formula & symmetry & system & theory & remark & result \\
\hline
H-containing amorphous SiOCN (11 at.% H, simulated as Si₄₀O₄₀N₁₈C₁₀H₁₄) & - & one NO molecule, min.-energy site, 1 cell, d(center–nearest atom) = 3 Å in pristine glass, min. contact d(O···H) = 2.45 Å & rev-vdW-DF2 on r2SCAN+rVV10 geometries & not checked against measurements; the glass is a bond-switching model; the search can miss sites where the gas takes an electron or reacts & solution energy (from the free gas, negative if bound) -0.35 eV \\
titanium nitride & Fm3̄m, no. 225 & Au-for-Ti substitution (Au(Ti)) & optB86b-vdW on r2SCAN geometries & not checked against measurements & solution energy (against bulk Au and bulk Ti) 8.38 eV \\
trigonally bonded (sp²) a-BN & - & one N2 molecule, most stable location in one simulation box, center-to-nearest-atom distance in undisturbed glass: 3.06 Å, shortest N···N contact: 3.09 Å & PBE0-D3(BJ) on r2SCAN+rVV10 geometries & not checked against measurements; the glass is a bond-switching model; for the intact gas, which may also react with the glass & solution energy (from the free gas, negative if bound) -0.27 eV \\
tantalum carbide & Fm3̄m, no. 225 & Si-for-Ta substitution (Si(Ta)) & DFT (r2SCAN) & not checked against measurements & solution energy (against bulk Si and bulk Ta) 3.58 eV \\